1. gaseous GeCl3(OEt), name: trichloro(ethoxy)germane: ωB97X-D3(BJ) ∠(Cl–Ge–O)_max 111 °